Calculations on a C atom (bonded to 3 Si at 1.78 to 1.79 Å; 3.1 Å from the defect's centre; 0.8 Å into the 4H-SiC from the interface at the C face (000-1) of 4H-SiC) at a C dangling bond (backed by three Si) with added F (charge -2; 0.1 Å into the 4H-SiC from the interface at the C face (000-1) of 4H-SiC) in a stack of polar-face SiO2/4H-SiC interface model 3 with hybrid DFT (HSE06) (remark: one small model of the interface) yield an intrinsic-atomic-orbital (IAO) charge of C (ground state) of -1.19 e.